DFT results

* amorphous SiO2 with 4.1 OH per nm², C atom (in a molecule with no bond to the surface; bonded to 2 H, O and C) of intact adsorbed BuOH, coverage 0.69 per nm²: HSE06 ΔSCF on r²SCAN+rVV10 geometries (remark: not checked against measurements; one small patch, and a learned potential made the glass; the surface is metastable, as it has a lower form) core-level C 1s binding-energy shift (relative to C bonded to 2 H, O and C in gaseous BuOH) -0.14 eV